Computed values

r2SCAN run on trigonal Sc9Al3N2 (space group P-3m1) finished: hyperbolic bandwidth = 0.00 eV, C* (CIE L*C*h) = 2, color coordinate L* = 76, a* = 2, CIELAB b* = -2, lowest plasma energy ħω_p over all polarisations = 1.77 eV
r2SCAN run on cubic Ru2FeSi (space group Fm-3m) finished: B0 = 270 GPa
r²SCAN+rVV10 run on rhombohedral Ba4O3 (space group R-3m), (0001) facet finished: work function = 3.52 eV
Boltzmann equation in r²SCAN+rVV10 run on LiBa2AlSi2 (space group Ibam) finished: r2SCAN BTE coherent share of κ_lat at room temperature = 2.00 %, average relative linewidth ⟨Γ/ω⟩ at room temperature from the r2SCAN phonon Boltzmann equation = 1.70 %
HSE06 run on monoclinic CrTiVSe4 (space group Cm) finished: theoretical direct gap Eg^dir = 1.38 eV
r²SCAN+rVV10 run on AgMgGaTe3 (space group Cm) finished: shear modulus μ = 14 GPa, elastic modulus = 38 GPa
Boltzmann equation in r²SCAN run on monoclinic Mg2Si2AsP3 (space group C2) finished: r2SCAN BTE coherent share of κ_lat at room temperature = 0.54 %, κL,max/κL,min at room temperature (r2SCAN, BTE) = 1.21, lowest directional κL at room temperature (r2SCAN, phonon BTE) = 18.44 W/(m K), average relative linewidth ⟨Γ/ω⟩ at room temperature from the r2SCAN phonon Boltzmann equation = 0.62 %, r2SCAN BTE lattice thermal conductivity at room temperature, averaged over x, y and z = 19.93 W/(m K), r²SCAN κl,avg at room temperature and grain size d = 20 nm = 4.23 W/(m K)
r2SCAN run on tetragonal HgSnAs2 (space group I-42d) finished: E_f = -0.05 eV atom⁻¹